Simulation summary

r²SCAN gives La$_2$BiI [R$\bar{3}$m, No. 166] a ρ of 6.16 g/cm³, an atomization energy per atom of 4.08 eV atom⁻¹ and a total DOS at the Fermi energy of 0.37 per eV per atom.
r²SCAN predicts that NaBiAl$_2$O$_6$ [R3, No. 146] has a ρ of 5.98 g/cm³, a decomposition energy (negative if stable) of 116 meV/atom and an atomization energy per atom of 4.94 eV atom⁻¹.
r²SCAN+rVV10 gives AgTaCl7 [C2/m] a ρ of 3.80 g/cm³, a decomposition energy (negative if stable) of 23 meV/atom and an atomization energy per atom of 3.57 eV atom⁻¹.
r²SCAN predicts that Cu$_2$AuSn [Pmmn, No. 59] has a ρ of 11.70 g/cm³, a decomposition energy (negative if stable) of 74 meV/atom, an atomization energy per atom of 3.61 eV atom⁻¹ and a total DOS at the Fermi energy of 0.26 per eV per atom.
r²SCAN gives CuAu$_3$S$_2$ [C2/c, No. 15] a ρ of 8.62 g/cm³, a decomposition energy (negative if stable) of 27 meV/atom and an atomization energy per atom of 3.47 eV atom⁻¹.
r²SCAN predicts that Li$_9$Cr$_3$N$_8$ [Pmm2, No. 25] has a ρ of 2.82 g/cm³, a decomposition energy (negative if stable) of 51 meV/atom and an atomization energy per atom of 3.88 eV atom⁻¹.
r²SCAN+rVV10 gives Hf$_3$Te$_4$S [P$\bar{3}$m1, No. 164] a ρ of 8.34 g/cm³, a decomposition energy (negative if stable) of 65 meV/atom, an atomization energy per atom of 5.25 eV atom⁻¹ and a total DOS at the Fermi energy of 0.26 per eV per atom.
r²SCAN+rVV10 gives Hg$_3$SCl$_2$ [P$\bar{1}$, No. 2] a ρ of 7.45 g/cm³, a decomposition energy (negative if stable) of 24 meV/atom and an atomization energy per atom of 1.87 eV atom⁻¹.
PBE predicts that MgCrN2 [I-42d] has a ρ of 3.67 g/cm³, a decomposition energy (negative if stable) of 41 meV/atom, an atomization energy per atom of 4.64 eV atom⁻¹ and a total DOS at the Fermi energy of 0.34 per eV per atom.
r²SCAN+D4 predicts that HBrO$_3$ [Cc, No. 9] has a ρ of 3.34 g/cm³ and a decomposition energy (negative if stable) of 244 meV/atom.
r²SCAN+rVV10 predicts that BaNiSi [P4/nmm, No. 129] has a ρ of 4.68 g/cm³, a decomposition energy (negative if stable) of 16 meV/atom, an atomization energy per atom of 4.50 eV atom⁻¹ and a total DOS at the Fermi energy of 0.52 per eV per atom.
r²SCAN gives Co$_2$VSi [Fm$\bar{3}$m, No. 225] a ρ of 7.33 g/cm³, a decomposition energy (negative if stable) of -59 meV/atom, an atomization energy per atom of 5.16 eV atom⁻¹ and a total DOS at the Fermi energy of 0.67 per eV per atom.
r²SCAN gives CsCu2F7 [P2/c] a ρ of 4.61 g/cm³, a decomposition energy (negative if stable) of 4 meV/atom and an atomization energy per atom of 3.44 eV atom⁻¹.
r²SCAN gives Cs$_3$TlF$_6$ [P2$_1$/c, No. 14] a ρ of 5.05 g/cm³, a decomposition energy (negative if stable) of -15 meV/atom and an atomization energy per atom of 3.59 eV atom⁻¹.
In the lab, SrS (Fm-3m) shows a density of 3.643 g/cm³ and a cohesive energy of 910 kJ/mol (heats of formation). r²SCAN+rVV10 predicts that rock-salt SrS [Fm-3m] has a ρ of 3.65 g/cm³, a decomposition energy (negative if stable) of -387 meV/atom and an atomization energy per atom of 5.00 eV atom⁻¹.
r²SCAN gives Ruddlesden-Popper Sr$_2$MoO$_4$ a ρ of 5.61 g/cm³, a decomposition energy (negative if stable) of -8 meV/atom, an atomization energy per atom of 5.69 eV atom⁻¹ and a total DOS at the Fermi energy of 0.14 per eV per atom.